First-principles data

## DyAl(BO3)2 (space group C2, #5)
r2SCAN+rVV10 results
density: 4.98 g/cm³
energy above competing phases: 132 meV/atom

## RbKLi2Cl4 (space group I-4, #82)
r2SCAN+rVV10 results
energy of formation: -2.16 eV per atom

## TaHS2 (space group P63/mmc)
r2SCAN+D3 results
density: 6.77 g/cm³
energy above competing phases: -104 meV/atom

## LiBiPoI2 (space group P63mc, #186)
optB86b-vdW results
exfoliation energy: 25.9 meV/Å²

## Eu(OH)3 (space group Pmn21, #31)
r2SCAN+rVV10 results
calculated band gap: 0.77 eV

## Sr2Cu2PdO4Cl2 (space group I4/mmm, #139)
r2SCAN+rVV10 results
largest altermagnetic splitting: 0.24 eV
mean altermagnetic splitting: 0.030 eV
lead of the best altermagnetic order over the best other: 0.7 meV per magnetic atom

## K4H2O (space group R-3m, #166)
DFT-HSE06 results
volume: 24.7 Å³ per atom

## Mg3WN4 (space group Pmn21, #31)
DFT-PBEsol results
net moment: 0.00 μB per atom